Computed values

m-HfO$_2$, chromium dopant on a hafnium site (CrHf), spin-polarized, total moment 2 μB at charge state 0 and 3 μB at charge state -1 by hybrid DFT (HSE06) (remark: such values missed their lab check) -> relaxation energy (charge 0, from the geometry of charge -1) 1.05 eV, Huang Rhys factor (charge 0, from the geometry of charge -1) 22, effective phonon energy (charge 0, along the 0/-1 configuration coordinate) 41 meV, relaxation energy (charge -1, from the geometry of charge 0) 1.25 eV, Huang Rhys factor (charge -1, from the geometry of charge 0) 28, effective phonon energy (charge -1, along the 0/-1 configuration coordinate) 40 meV
beta-Si$_3$N$_4$ in P6$_3$/m, antisite nitrogen on the silicon sublattice (NSi), spin-polarized, total moment 1 μB at charge state -4 and 0 μB at charge state -5 by DFT (r2SCAN) (remark: one charge is never the lowest (negative U); the same atoms are lower as another defect; an unsure charge correction; such values missed their lab check) -> relaxation energy (charge -4, from the geometry of charge -5) 1.37 eV, Huang Rhys factor (charge -4, from the geometry of charge -5) 32, effective phonon energy (charge -4, along the -4/-5 configuration coordinate) 39 meV, relaxation energy (charge -5, from the geometry of charge -4) 1.21 eV, Huang Rhys factor (charge -5, from the geometry of charge -4) 26, effective phonon energy (charge -5, along the -4/-5 configuration coordinate) 41 meV
α-quartz SiO$_2$ in P3$_2$21, phosphorus–vacancy complex (PSi–VO), total magnetization (μB): 0 for q = +3, 1 for q = +2, metastable minimum for q = +2 by DD-r2SCAN (remark: it has rearranged away from the named sites; the pair isn't bound at some charges; an unsure charge correction; such values missed their lab check) -> relaxation energy (charge +3, from the geometry of charge +2) 2.17 eV, Huang Rhys factor (charge +3, from the geometry of charge +2) 52, effective phonon energy (charge +3, along the +3/+2 configuration coordinate) 37 meV, relaxation energy (charge +2, from the geometry of charge +3) 2.66 eV, Huang Rhys factor (charge +2, from the geometry of charge +3) 50, effective phonon energy (charge +2, along the +3/+2 configuration coordinate) 49 meV
diamond cubic Si, substitutional molybdenum impurity (MoSi), spin-polarized, total moment 2 μB at charge state 0 and 1 μB at charge state -1 by DD-r2SCAN (remark: such values missed their lab check) -> relaxation energy (charge 0, from the geometry of charge -1) 0.06 eV, Huang Rhys factor (charge 0, from the geometry of charge -1) 1.7, effective phonon energy (charge 0, along the 0/-1 configuration coordinate) 35 meV, relaxation energy (charge -1, from the geometry of charge 0) 0.06 eV, Huang Rhys factor (charge -1, from the geometry of charge 0) 1.7, effective phonon energy (charge -1, along the 0/-1 configuration coordinate) 36 meV
4H-SiC, osmium dopant on a silicon site (OsSi), at the k site of Si, total magnetic moment 2 μ_B for q = +2 and 1 μ_B for q = +1 by DD-r2SCAN (remark: such values missed their lab check) -> relaxation energy (charge +2, from the geometry of charge +1) 0.26 eV, Huang Rhys factor (charge +2, from the geometry of charge +1) 3.1, effective phonon energy (charge +2, along the +2/+1 configuration coordinate) 70 meV, relaxation energy (charge +1, from the geometry of charge +2) 0.26 eV, Huang Rhys factor (charge +1, from the geometry of charge +2) 3.1, effective phonon energy (charge +1, along the +2/+1 configuration coordinate) 71 meV
InGaZnO4 in P2/m, vacancy of O next to a vacancy of Zn, with its cations ordered, on the O site with 2 Ga + 2 Zn neighbours at a mean 1.99 Å, net spin 0 μB at charge +2 and 1 μB at charge +1, in a metastable form at charge +1 by DD-r2SCAN (remark: one charge is never the lowest (negative U); from an extrapolated curve; such values missed their lab check) -> relaxation energy (charge +1, from the geometry of charge +2) 1.12 eV, Huang Rhys factor (charge +1, from the geometry of charge +2) 42
wurtzite GaN in P6$_3$mc, interstitial nickel ($\mathrm{Ni_{i}}$), spin-polarized, total moment 1 μB at charge state +1 and 0 μB at charge state 0 by DD-r2SCAN (remark: such values missed their lab check) -> relaxation energy (charge +1, from the geometry of charge 0) 0.90 eV, Huang Rhys factor (charge +1, from the geometry of charge 0) 34, effective phonon energy (charge +1, along the +1/0 configuration coordinate) 23 meV, relaxation energy (charge 0, from the geometry of charge +1) 0.80 eV, Huang Rhys factor (charge 0, from the geometry of charge +1) 27, effective phonon energy (charge 0, along the +1/0 configuration coordinate) 26 meV